Calculated properties

Within drift-diffusion with HSE06 capture coefficients and radiative matrix elements, and fixed Auger coefficients, Ba in 6 nm of Ga24In12N36 is found to have an internal quantum efficiency at 1000 A/cm² of 32.0 %.

Within drift-diffusion with HSE06 capture coefficients and radiative matrix elements, and fixed Auger coefficients, a 4 nm film of Ga₁₉In₁₇N₃₆ doped with strontium is found to have an internal quantum efficiency at 1000 A/cm² of 25.9 %.